UTi3Tc4 in Pmmm, (102) surface
functional: DFT (r2SCAN)
surface energy per unit area: 2.44 J m-2

YBi15O24 in Pm
functional: G0W0 with spin-orbit coupling
calculated VBM–CBM gap: 2.70 eV

Nb2WB2 in P4/mbm
functional: DFT (r2SCAN)
calculated density: 10.60 g/cc
energy above the lowest-energy combination of other phases: -6 meV per atom
cohesive energy: 7.33 eV atom⁻¹
Fermi-level density of states: 0.25 per eV per atom

Hf2Ti3Si4 in P41212, (110) surface
functional: DFT (r2SCAN)
workfunction: 3.69 eV